Calculated properties

1. gaseous SbH2(NEt2), name: (diethylamido)dihydridoantimony: G0W0@ωB97X-D3(BJ)//ωB97X-D3(BJ) (remark: not checked against measurements) E$_B$ of occupied level 2 (numbered from the HOMO, degenerate levels grouped) 9.5 eV, E$_B$ of occupied level 3 (numbered from the HOMO, degenerate levels grouped) 11.4 eV, E$_B$ of occupied level 4 (numbered from the HOMO, degenerate levels grouped) 12.0 eV, E$_B$ of occupied level 5 (numbered from the HOMO, degenerate levels grouped) 12.2 eV, E$_B$ of occupied level 6 (numbered from the HOMO, degenerate levels grouped) 12.7 eV, E$_B$ of occupied level 7 (numbered from the HOMO, degenerate levels grouped) 13.1 eV
2. bare (110)-oriented RuAl surface, ordered monolayer of the alkyne C14H26 (R-C≡CH → RCC* + ½ H2, R = dodecyl): optB88-vdW on rev-vdW-DF2 geometries (remark: this kind of calculation missed its lab check; r2SCAN+rVV10's magnetism here may be an artefact) coverage Γ of lowest E per molecule (tested at 3.19, 3.99 and 5.32) 3.99 molecules/nm²
3. (Be, Ge) co-doped layered hexagonal AlN with 4.17% Be and 4.17% Ge on the cation sites, layers held flat, stress-free, one quasi-random Al44Be2Ge2N48 cell: DFT-LDA (remark: not checked against measurements) total energy difference with respect to the wurtzite phase 211.3 meV per formula unit
4. acid dissociation [Zr(C$_4$H$_4$O$_6$)(H$_2$O)$_6$]²⁺ ⇌ [Zr(C$_4$H$_4$O$_6$)(OH)(H$_2$O)$_4$]⁺ + H$_2$O + H⁺ in water, ligand, in any protonation state: L-tartrate: r2SCAN-D4/SMD//B3LYP-D4 with no outer waters and a literature proton hydration energy (remark: the same calculation in ωB97M-V/SMD missed its lab check; the method's mean absolute error on like measurements is 4.0 log units) acid ionization constant (pK_a) at 25 °C -1.1
5. H$_3$PO$_4$-mediated Si–N bond hydrolysis in Si(OH)$_3$–NHBH$_2$ (SiBN cluster model) in water, 3 further explicit waters, etchant at 1 mol/L, direct path with no adduct: ωB97M-V/SMD//B3LYP-D4 (remark: this method missed its lab check) relative Gibbs energy of the pre-reactive complex (25 °C, separated reactants as zero) 16.2 kJ/mol
6. reaction 9/2 [Cu(iPr-amd)]2(g) + 9 [Al(CH3)2Cl]2(g) → Cu9Al4(s) + 9 Al(iPr-amd)Cl2(g) + 5 Al(CH3)3(g) + 21 CH3(g), iPr-amd: N,N'-diisopropylacetamidinate: r2SCAN+rVV10//rev-vdW-DF2 (remark: this method missed its lab check, putting depositions too far uphill) reaction energy (electronic) 24.12 eV, ΔG at 200 °C with each gas at 1 bar 5.97 eV, ΔG at 300 °C with each gas at 1 bar 2.66 eV, ΔG at 400 °C with each gas at 1 bar -0.61 eV
7. single Sr atom on freestanding 1T-PtS$_2$ monolayer with one S vacancy in the top S layer, where it lands from above: r2SCAN+rVV10 Bader effective charge of Sr, positive for electron loss 1.56 e, Hirshfeld atomic spin moment, Sr 0.09 Bohr magnetons, N↑ − N↓ 2 Bohr magnetons, nearest-neighbor Sr–Pt distance 3.03 angstrom
8. a-InGaZnO (In:Ga:Zn = 10:1:1), O atom (bonded to 3 In; 3.83 Å from the defect) at interstitial H (charge -1; as a hydroxyl; nearest metals Ga at 2.7 Å, Zn at 2.7 Å, In at 2.8 Å, In at 3.0 Å and In at 3.2 Å): r2SCAN meta-GGA (remark: such values missed their lab check; a learned potential made the glass; it may ionize in a larger cell; metals trap two of the electrons, and in HSE06 such forms are almost never as stable as charge +1; includes a lasting rearrangement of the glass; the sign means little, as η is near 1) ¹⁷O C_Q -4.80 MHz, asymmetry parameter of the nuclear quadrupole interaction 0.98
9. Al/Nb-substituted BaTiO$_3$ in the perovskite structure (1 Ti-site Al and 1 Ti-site Nb per 8 f.u.), lowest arrangement found, stress-free, space group Cm, pseudocubic axes a ≤ b ≤ c: DFT (PBEsol) (remark: not checked against measurements) cell length a 3.981 angstrom, b lattice parameter 3.981 angstrom, lattice constant c 3.989 angstrom, formula unit volume V$_{fu}$ 63.23 Å³, average bond angle at anions shared by neighboring octahedra 175.2 deg, maximum lattice angle deviation from 90° 0.1 deg
10. gas-phase ligand-exchange reaction WOCl$_4$ + GeH$_4$ → WH(O)Cl$_3$ + GeH$_3$Cl: transition-state theory with Eckart tunneling on ωB97M-V//ωB97X-D3(BJ) (remark: not checked against measurements; part of the path wasn't followed, so the barrier may be higher) log₁₀ reaction probability per collision (100 °C, high-pressure limit) -16.9, log₁₀ reaction probability per collision (200 °C, high-pressure limit) -14.2, log₁₀ reaction probability per collision (300 °C, high-pressure limit) -12.3, log₁₀ reaction probability per collision (400 °C, high-pressure limit) -11.0
11. atomic N adsorbed on a free monolayer of MoSe2, coverage 0.66 per nm²: r2SCAN+rVV10 (remark: not checked against measurements; at best metastable, as a reacted form is lower in r2SCAN+rVV10) E$_{slab}$+ads − E$_{slab}$ − E$_{ads}$,free -1.88 eV, E(adsorbate/surface) − E(surface) − ½E(N$_2$) 2.91 eV
12. alpha-Al2O3 in R-3c, Ge on Al's site next to La on Al's site, charge +2, spin 1/2, about C1 symmetry, nucleus: O with 4 Al at 1.88 to 2.24 Å and 1 O at 2.09 Å, with the most spin: r2SCAN on HSE06 geometries (remark: in a test radical the isotropic part was over 25% off the all-electron value) ¹⁷O A$_{iso}$ -77.7 MHz, ¹⁷O dipolar hyperfine coupling T (A∥ = a$_{iso}$ + 2T) -77.7 MHz
13. amorphous phase of TiSi$_2$O$_6$, one NO molecule: transition-state theory on PBE0-D3(BJ) on r2SCAN+rVV10 geometries (remark: not checked against measurements; a learned potential made the glass; the search can miss sites where the gas takes an electron or reacts; may hold only below about 10^5 Pa; uncertain by an order of magnitude or more; a real film may be far more permeable; in some cells the top is approximate, as no saddle converged) 5-cell median of log₁₀ permeability at 25 °C in the dilute limit, with permeability in mol·m/(m²·s·Pa) -31.6
14. wurtzite AlN with 8.33% Mg and 8.33% Ge on the cation sublattice, stress-free, one quasi-random Al40Mg4Ge4N48 cell, uniform polarization reversal through the layered hexagonal structure: r2SCAN+rVV10 anion switching displacement relative to the cations (mean) 1.188 angstrom, effective anion charge averaged over the switching path -2.99 e
15. amorphous indium zinc oxide with an atomic In:Zn ratio of 2:1, O atom (bonded to 4 In at 2.13 to 2.23 Å), defect-free, quenched sample 5: r2SCAN meta-GGA (remark: such values missed their lab check; a learned potential made the glass) ¹⁷O C_Q -2.24 MHz, asymmetry parameter of the nuclear quadrupole interaction 0.33
16. wurtzite aluminum nitride, hydrogen–germanium complex (H$_{i}$–Ge$_{Al}$), charge +1, spin 1/2, about Cs symmetry, nucleus: Al with 4 N at 1.88 to 1.90 Å, 3.96 Å from the atom with the most spin: HSE06 hybrid DFT (remark: this charge is never the stable one) ²⁷Al quadrupolar coupling constant 1.92 MHz, nuclear quadrupole coupling asymmetry η 0.75, local spin population from Voronoi analysis 0.012 electrons, spin-up minus spin-down s occupation in the atom's PAW sphere 0.003 electrons, site-projected net spin of p character (PAW sphere) 0.006 electrons, d-projected spin magnetization within the atom's PAW sphere 0.002 electrons
17. reaction SiH3Cl* → SiH2Cl* + H* on Si-terminated tetragonal MoSi2(112) precovered with 3.6 (Cp) per nm², 1.65 nm² cell: harmonic transition-state theory on RPBE//rev-vdW-DF2 (remark: the layer rearranges into a higher form than its reference, and a lower one may exist; the search may have missed a lower arrangement of the layer; the reactant is unbound in this method, so this means little) log10 k$_{fwd}$ (s⁻¹) at 200 °C -2.4, log10 k$_{fwd}$ (s⁻¹) at 300 °C 0.0, log10 k$_{fwd}$ (s⁻¹) at 400 °C 1.8
18. low-density amorphous InGaZnO$_4$ (4.75 g/cm³), Zn atom (bonded to 4 O; 3.68 Å from the defect) at an O vacancy (charge +2; the missing O was bonded to 2 Ga and 2 Zn; nearest metals Ga at 1.7 Å, Zn at 2.1 Å, Ga at 2.5 Å, Zn at 2.7 Å and Ga at 3.1 Å): r2SCAN meta-GGA (remark: not checked against measurements; a learned potential made the glass; includes a lasting rearrangement of the glass; without the cell's charged background, about 0.2 eV higher per unit of positive charge; with the core hole its sign may differ) initial-state Zn 1s core-level shift (CLS) from the mean Zn binding energy in the defect-free film 0.56 eV, Zn 1s BE shift (initial state only, same atom, defective minus pristine) 0.60 eV
19. a-InGaZnO (In:Ga:Zn = 3:2:1), Zn atom (neighbours O at 2.08, 2.08, 2.09, 2.09, 2.13 and 2.47 Å; nearest metal In at 2.99 Å), defect-free, quenched sample 5: r2SCAN meta-GGA (remark: not checked against measurements; a learned potential made the glass) initial-state Zn 1s core-level shift (CLS) from the mean Zn binding energy in the defect-free film -0.06 eV
20. θ-CuAl$_2$(101) (Al/Cu termination) with an OH adlayer, 1.41 nm² cell: RPBE//rev-vdW-DF2 (remark: not checked against measurements; the surface itself rearranges; lies above a mixture of thinner and denser layers in rev-vdW-DF2) mean reaction energy per adsorbate for forming the adlayer from H$_2$O(g) and H$_2$(g), at 2.1 nm⁻² -0.83 eV, mean reaction energy per adsorbate for forming the adlayer from H$_2$O(g) and H$_2$(g), at 4.3 nm⁻² -0.87 eV, mean reaction energy per adsorbate for forming the adlayer from H$_2$O(g) and H$_2$(g), at 6.4 nm⁻² -0.90 eV
21. TaCl$_5$ on Al$_3$Ta(110) with Al termination and an I precoverage of 4.3 per nm², 1.4 nm² cell: rev-vdW-DF2 (remark: a rough estimate, and no saddle; the path's top lies elsewhere) molecular penetration barrier of the covering layer, gas-phase reference 0.21 eV
22. ordered Mg$_{0.5}$Zn$_{0.5}$O in Pmc2$_1$, gallium-on-zinc substitution (GaZn), an ordered alloy: r2SCAN meta-GGA Q$_{Bader}$(Ga), q = +1 1.91 e
23. Mg/Nb co-substituted Pca2₁ ZrO$_2$ (Mg on 6.25% of cation sites, Nb on 12.5% of cation sites), stress-free, one quasi-random Zr26Nb4Mg2O64 cell, uniform polarization reversal with oxygen crossing the cation planes, through Pbcm: r2SCAN+rVV10 (remark: not checked against measurements) polarization reversal barrier 128.7 meV per formula unit, energy difference between the reversed and initial states at fixed dopant positions 5.1 meV per formula unit, half the switched polarization along c 68.7 μC/cm²
24. cubic boron arsenide, arsenic–arsenic complex (AsB–AsB), in its lowest form at each charge: HSEsol (remark: the spin is unsure; the pair may not be bound; not checked against measurements) charge-state +2 relaxation volume, Fermi level pinned to the valence band edge 33.7 Å³, trace of the relaxation volume tensor for q = +2, E$_F$ at the CBM 31.7 Å³, min. slope of formation energy vs. (001) biaxial tensile strain across orientational variants of the defect, q = +2, E$_F$ = VBM -511 meV/%, largest (most positive) strain derivative of the formation energy among defect orientations, (001) biaxial tension, charge state +2, Fermi level at the valence band maximum -409 meV/%, dE_f/dε for uniaxial stress ∥ [110] (ε > 0 in tension, q = +2, E$_F$ = E$_{VBM}$, min. over orientations) -271 meV/%, max. dE_f/dε over orientations (uniaxial stress ∥ [110], tensile ε > 0, q = +2, E$_F$ = E$_{VBM}$) -191 meV/%